DFT (r2SCAN) predicts that cubic scandium copper gallium arsenide (Sc₁₆Cu₃₂Ga₁₅As) in Im3̄m has a net spin moment of 0.00 μ_B/atom. optB86b-vdW gives monoclinic SiAs in C2/m a net spin moment of 0.00 μ_B/atom. r²SCANh predicts that Mg8ScAl15Ge8N32 in I-4 has a net spin moment of 0.00 μ_B/atom. DFT (r2SCAN) predicts that hexagonal intermetallic SmCuIn in P6̄2m (remark: 4f moments left out) has a net spin moment of 0.00 μ_B/atom. DFT (r2SCAN) predicts that orthorhombic bismuth palladium vanadium oxide (Bi₁₅PdV₁₆O₆₄) in Imm2 (remark: the magnetic order is undecided) has a net spin moment of 0.01 μ_B/atom. DFT (r2SCAN) predicts that triclinic barium molybdenum nitride (Ba₂MoN₃) in P1̄ has a net spin moment of 0.00 μ_B/atom. DFT (LDA) gives GaCr₂C MAX phase a net spin moment of 0.00 μ_B/atom. r²SCAN+rVV10 gives Na2HfS3 in C2/m a net spin moment of 0.00 μ_B/atom. r²SCAN+rVV10 predicts that Na2Sb3Te6 in C2/m has a net spin moment of 0.00 μ_B/atom. r²SCAN+U gives monoclinic rubidium gadolinium tungsten oxide (RbGdW₂O₈) in C2/c (remark: the magnetic order is undecided) a net spin moment of 0.00 μ_B/atom. DFT (r2SCAN) gives tetragonal Co₄Y₃B₄N₃ in I4/mmm a net spin moment of 0.00 μ_B/atom. DFT (r2SCAN) gives hexagonal strontium copper antimonide (SrCuSb) in P6₃/mmc a net spin moment of 0.00 μ_B/atom. DFT (r2SCAN) predicts that monoclinic titanium rhenium sulfide (Ti₁₅ReS₃₂) in Cm has a net spin moment of 0.00 μ_B/atom. r²SCAN+rVV10 predicts that delafossite CuYO₂ in R3̄m has a net spin moment of 0.00 μ_B/atom. r²SCAN+D4 gives 1T-HfSe₂ a net spin moment of 0.00 μ_B/atom. r²SCAN+rVV10 gives orthorhombic SnZnN₂ in Pna2₁ a net spin moment of 0.00 μ_B/atom.